Simulation summary

α-Ga2O3 (R-3c) with Sn on 1.56% of the Ga sites (6.5×10²⁰ cm⁻³), periodic array of neutral dopants, at the undoped r2SCAN lattice, no spin-orbit coupling by LAK on r2SCAN geometries (remark: not checked against measurements) => electron Fermi energy (EF − Ec) from the unperturbed host band structure at the same carrier concentration 0.864 eV, density of states at the Fermi energy for a rigid-band model of the pristine host with equal electron density 1.3e+21 per eV per cm³
an O vacancy with 2 N in place of 2 O beside it near the interface of Al2O3 on GaN(0001), 0.8 Å into the amorphous Al2O3 from interface 1, the Ga face, (0001), of GaN against Al2O3 by HSE06 (remark: one site in one model; involves a charge at which two N have bonded as N2 or its anion; the defect moves or rebonds away from this site; this method missed its lab check) => isotropic 14N hyperfine parameter at the most spin-polarized atom in charge state +3 20.7 MHz
GaN, In_Ga–v_N complex, charge 0, spin 1/2, about Cs symmetry, nucleus: Ga with 3 N at 1.95 Å, with the most spin by HSE06 (remark: the isotropic part lacks core polarization) => ⁶⁹Ga isotropic hyperfine coupling 1245 MHz, Ga-69 dipolar hyperfine constant A_dip (A∥ = A_iso + 2A_dip) 57.0 MHz
reaction Al(N(CH3)2)2Cl* → Al(N(CH3)2)Cl* + N(CH3)2* on Al/Cu-terminated η2-CuAl(001) (axes b < c < a) by rev-vdW-DF2 (remark: this method missed its lab check; the barrier may be too low, as DFT didn't follow the whole path) => activation barrier relative to the adsorbed reactant 1.09 eV, TS energy vs. gas-phase reactant -2.14 eV
substitutional Si at the Ga dangling-bond site (three N neighbours) near the interface between Si₃N₄ and the polar faces of Al₀.₂₅Ga₀.₇₅N, depth 0.6 Å in Al₀.₂₅Ga₀.₇₅N from interface 1 between metal-polar (0001) Al₀.₂₅Ga₀.₇₅N and Si₃N₄ by TASK (remark: one site in one model; the defect moves or rebonds away from this site; the same calculation in HSE06 missed its lab check) => (+2/+1) charge transition level above the VBM of Al₀.₂₅Ga₀.₇₅N 1.90 eV
monoclinic ZrO₂, Ga_Zr–v_O complex, charge 0, spin 1/2, on the O site with 3 Zr at a mean 2.09 Å, about C1 symmetry, nucleus: Zr with 7 O at 2.06 to 2.29 Å, 3.4 Å from the atom with the most spin by r2SCAN on HSE06 geometries (remark: hardly checked against measurements for such a metal; this charge is never the stable one; much of the isotropic part may be the PAW potential's error; the isotropic part is numerically unsure by about 3 MHz; the orbital term is left out, and may be large; the isotropic part lacks core polarization; in a test radical the isotropic part was over 25% off the all-electron value) => a_iso(⁹¹Zr) -8.62 MHz
hydroxylated HfO₂(1̄11) of the monoclinic phase, with 2.3 terminal and 2.3 bridging OH groups per nm², reaction O-H* + SiH(NMe2)3 → O-SiH(NMe2)2* + HNMe2 (first ligand exchange), lateral cell size 1.31 nm² by RPBE//r2SCAN+rVV10 (remark: not checked against measurements; other bonds change too) => reaction energy from separated reactants to separated products 0.21 eV
TaB₂ (P6/mmm), Pd diffusing interstitially by RPBE on r2SCAN geometries (remark: not checked against measurements) => activation energy for migration within the (001) plane 4.19 eV, upper-bound activation energy for migration in three dimensions 4.21 eV, solution energy at the highest saddle point, relative to bulk Pd 10.53 eV, relative energy of the true interstitial configuration, referenced to the most stable configuration with the atom on a host site 4.03 eV, direct interstitial hopping barrier (no intermediate substitutional configuration) 0.16 eV
gaseous CCl2I, name: dichloroiodomethyl radical by G0W0@ωB97X-D3(BJ)//ωB97X-D3(BJ) (remark: not checked against measurements) => EB of occupied level 7 (numbered from the HOMO, degenerate levels grouped) 14.0 eV, EB of occupied level 8 (numbered from the HOMO, degenerate levels grouped) 15.0 eV, EB of occupied level 9 (numbered from the HOMO, degenerate levels grouped) 15.4 eV, EB of occupied level 10 (numbered from the HOMO, degenerate levels grouped) 16.1 eV, EB of occupied level 11 (numbered from the HOMO, degenerate levels grouped) 18.9 eV, EB of occupied level 12 (numbered from the HOMO, degenerate levels grouped) 19.5 eV
GaAs, N_As–Sn_Ga complex, charge 0, spin 1/2, about C3v symmetry, nucleus: Ga with 4 As at 2.45 to 2.46 Å, 6.47 Å from the atom with the most spin, mean of 3 alike by PBEsol on HSE06 geometries (remark: a mean over unlike nuclei or directions; the isotropic part lacks core polarization) => ⁶⁹Ga isotropic hyperfine coupling 78.1 MHz, Ga-69 dipolar hyperfine constant A_dip (A∥ = A_iso + 2A_dip) 3.57 MHz
Sn-O bond breaking by H₂O₂(aq), without O-O scission, in SnO modeled as a Sn(OH)-OSnOH cluster, with 3 extra explicit water molecules and 1 M etchant, route where the new group first attaches to the metal by r2SCAN-D4/SMD//B3LYP-D4 (remark: this method missed its lab check; in ωB97M-V/SMD it lies below a neighboring minimum, so is no barrier from that side; includes the metal's uptake of water; the metal may hold too few waters; forms with a further bridge, which can be much lower, were left out) => Gibbs free energy of TS2 (Sn–O bond formation with H transfer) relative to the separated reactants at 25 °C -89.3 kJ/mol
α-AlF₃(011̄2) with an added AlF₃ monomer, reaction Al(NH2)* + F* + NH3(g) → Al(NH2)2* + HF(g) at the added Al atom (originally bonded to 5 F), A = 1.92 nm² per surface cell by r2SCAN+rVV10 (remark: not checked against measurements) => reaction energy for uptake of the ligand 0.47 eV
grain-boundary Y in bcc Mo, S3 (111)[11̄0] symmetric tilt boundary, one segregated atom for every 0.69 nm² of boundary by r2SCAN (remark: only its sign was checked against measurements) => change in Griffith work of interfacial separation per solute atom (Rice-Wang, negative if embrittling), solute at the energetically preferred site on either fracture surface -2.13 eV, change in ideal work of separation per area, solute in its most stable free-surface site on either side -0.50 J m⁻²
amorphous InGaO_x (In/Ga = 1/1), O atom (of a hydroxyl; neighbours Ga at 2.15 Å (which has 5 O), In at 2.16 Å (5 O), In at 2.35 Å (6 O); H at 0.979 Å; 0.98 Å from the defect) at interstitial H (charge +1; as a hydroxyl; nearest metals Ga at 2.5 Å, In at 2.6 Å, In at 2.9 Å, Ga at 3.1 Å and Ga at 3.2 Å) by LAK on r2SCAN geometries (remark: such values missed their lab check; a learned potential made the glass) => ¹⁷O QCC (C_Q) -6.20 MHz, electric-field-gradient (EFG) asymmetry η 0.71
gas-phase dissociative electron attachment e⁻ + RuCpH(CO) → RuCp(CO) + H⁻ by CCSD(T)//ωB97X-D3(BJ) (remark: not checked against measurements; some of this molecule's thresholds have a large triples correction) => thermochemical threshold at 0 K 2.34 eV
gas-phase reaction Ru(cyclo[CHCHCHCHN])(EtCp) + Si(CH3)(OSiH3)3 → Ru(cyclo[CHCHCHCHN])(CH3) + Si(OSiH3)3(cyclo[C(CH2CH3)CHCHCHCH]), second reactant: a molecular model of a methyl; surface modeled: a low-k organosilicate by transition-state theory with Eckart tunneling on ωB97M-V//ωB97X-D3(BJ) (remark: not checked against measurements) => log₁₀[k∞(100 °C)/(cm³ molec⁻¹ s⁻¹)] -60.9, log₁₀[k∞(200 °C)/(cm³ molec⁻¹ s⁻¹)] -51.7, log₁₀[k∞(300 °C)/(cm³ molec⁻¹ s⁻¹)] -45.7, log₁₀[k∞(400 °C)/(cm³ molec⁻¹ s⁻¹)] -41.4
BN (F4̄3m), Bᵢ defect, charge 0, C2v symmetry, local vibrational mode: the 3rd highest of 3 by RPBE at r2SCAN's lattice (remark: may lie within the host's longitudinal optical band) => harmonic frequency 1346 cm-1
amorphous In-Ga-Zn-O (In:Ga:Zn = 5:1:3), O atom (neighbours Ga at 1.89 Å (which has 5 O), In at 2.11 Å (4 O), In at 2.42 Å (6 O), In at 2.61 Å (6 O); 2.82 Å from the defect) at an O vacancy with one H 2.5 Å away (charge -1; as H on metal; the missing O was bonded to 2 In, 1 Ga and 1 Zn; the metals nearest to the vacant site are In at 1.8 Å, In at 1.9 Å, In at 2.7 Å, In at 3.3 Å and Ga at 3.6 Å) by r2SCAN (remark: such values missed their lab check; a learned potential made the glass; it may ionize in a larger cell; metals trap two of the electrons, and in HSE06 such forms are almost never as stable as charge +1) => ¹⁷O QCC (C_Q) -2.54 MHz, electric-field-gradient (EFG) asymmetry η 0.69
SiH2Cl adsorbed on Si-terminated MnP-type RhSi(011) (axes b < a < c) precovered with 4.4 PF3 per nm², lateral cell area: 1.58 nm² by rev-vdW-DF2 (remark: this method missed its lab check on clean surfaces; an adsorbed state may be short-lived) => shift in adsorption energy vs. the clean surface (positive if weaker) 0.89 eV
Se vacancy near the amorphous Al₂O₃/monolayer WSe₂ interface, 1.5 Å into the monolayer WSe2 from interface 2, at a site bonded to 3 W, Fermi level at the VBM of monolayer WSe2, against trigonal Se by r2SCAN+rVV10 (remark: one site in one model; not checked against measurements) => E^f (q = 0) 3.07 eV, E^f (q = -1) 4.11 eV
HfSiO4 (I41/amd), W on Si's site, with the pure elements as reservoirs by HSE06 (remark: a hybrid suits this metal reservoir poorly; not checked against measurements) => formation energy for EF in the middle of the band gap 5.71 eV, energetically most favorable charge state, Fermi level halfway between VBM and CBM 1 e, formation energy at the VBM for charge state +2 -1.33 eV, formation energy at the VBM for charge state +1 2.09 eV, formation energy at the VBM for charge state 0 6.50 eV, formation energy at the VBM for charge state -1 12.05 eV
Ge₄SeS₃ (P1̄), Zr_Ge defect, ordered alloy, Wyckoff position 2i with 2 S and 1 Se neighbors at an average distance of 2.48 Å by r2SCAN+rVV10 (remark: this charge state isn't settled) => dNN(Zr–S) at q = 0 2.58 Å, off-center displacement of Zr (charge state 0) 0.45 Å
gaseous Cl2, name: chlorine by binary-encounter-Bethe (BEB) theory on G0W0 levels//ωB97X-D3(BJ) (remark: not checked against measurements) => total cross section for ionization by electron impact at 12 eV 0.0845 Å², total cross section for ionization by electron impact at 15 eV 0.760 Å², total cross section for ionization by electron impact at 20 eV 2.41 Å², total cross section for ionization by electron impact at 30 eV 4.63 Å², total cross section for ionization by electron impact at 50 eV 6.42 Å², total cross section for ionization by electron impact at 70 eV 6.73 Å²
bare Rh(111), Ru atom (bonded to H and 6 C, and to 3 Rh of the surface) of intact adsorbed Ru(EtCp)2, coverage 1.01 per nm² by r2SCAN ΔSCF on r2SCAN+rVV10 geometries (remark: its lab check passed, but had no case like this; partly dissociated, with a bond stretched by over 18%; its calibration, in a metal, may not carry over; less sure for a transition metal in a compound) => Ru 3d5/2 core-level binding energy relative to EF (calibrated against one experimental peak) 279.67 eV